PbFe7 (No. 139) / MS0 (remark: doubtful: it includes the strain energy of another functional's geometry) / formation enthalpy 0.2 eV per atom
Ru5FeSi4 (No. 123) / optB88-vdW (remark: not the ground state; doubtful: it includes the strain energy of another functional's geometry) / formation enthalpy -0.4 eV per atom
PtHfO4 (No. 65), Cmmm symmetry prior to relaxation / LDA (remark: doubtful: it includes the strain energy of another functional's geometry) / formation enthalpy -2.3 eV per atom
Al4Pd5Mg (No. 123) / LDA (remark: doubtful: it includes the strain energy of another functional's geometry) / formation enthalpy -0.9 eV per atom
CuCo4Ta3 (No. 47) / PBEsol / formation enthalpy -0.1 eV per atom
ordered Hg0.375Zn0.625S0.75Se0.25 (No. 156) / AM05 (remark: doubtful: it includes the strain energy of another functional's geometry) / formation enthalpy -0.4 eV per atom
KSbTe2 (No. 160) / HSE06 / formation enthalpy -0.6 eV per atom
Ga8Ni3CoY4 (No. 8) / SevenNet-l3i5 (machine-learned potential) / formation enthalpy -0.6 eV per atom
Ni7Ta (No. 187) / vdW-DF2 (remark: doubtful: it includes the strain energy of another functional's geometry) / formation enthalpy -0.1 eV per atom
Bi2CaS4 (No. 166) / r²SCAN+D3(BJ) / formation enthalpy -1.1 eV per atom
MnMg3O4 (No. 47) / r2SCAN / formation enthalpy -2.7 eV per atom
MgCdY6Zn4 (P4/mmm) / MS-PBEl (remark: doubtful: it includes the strain energy of another functional's geometry) / formation enthalpy -0.3 eV per atom
AlAg2BaS4 (No. 121) / PBEsol / formation enthalpy -1.0 eV per atom
Ag3Pt6Rh (No. 156) / r2SCAN / formation enthalpy 0.0 eV per atom
LaGeO2Br (I4mm) / SevenNet-l3i5+D3(BJ) (machine-learned potential) / formation enthalpy -2.3 eV per atom
RbAsS3 (No. 71) / r2SCAN / formation enthalpy -0.6 eV per atom
PbZrBa2O6 (No. 12) / r2SCAN / formation enthalpy -2.8 eV per atom
ordered LaHg3Si0.5Ge0.5 (No. 38) / r²SCAN+SOC (remark: doubtful: it includes the strain energy of another functional's geometry) / formation enthalpy -0.4 eV per atom
Y2Pt4InGa (P-3m1) / SCAN (remark: doubtful: it includes the strain energy of another functional's geometry) / formation enthalpy -1.2 eV per atom
HfFe2Ge (Fm-3m) / LDA / formation enthalpy -0.5 eV per atom
AlInZrTa (No. 99) / r2SCAN / formation enthalpy -0.3 eV per atom
La2GaAl2Sn (P-6m2) / LAK (remark: doubtful: it includes the strain energy of another functional's geometry) / formation enthalpy -0.6 eV per atom
Au3LaO4 (No. 223) / HSE06 / formation enthalpy -0.8 eV per atom
AlCr2TiC2 (No. 194) / r²SCAN+rVV10 / formation enthalpy -0.5 eV per atom